Computed values

Crystal, Symmetry, Functional, Remark, Result
C7Si, R3m, PET-OMat-S (machine-learned potential), -, atomic volume 6.8 Å³/atom
lutetium tantalate (LuTaO4), I4_1/a, DFT-HSE06, doubtful: it includes the strain energy of another functional's geometry, E_f -3.34 eV atom⁻¹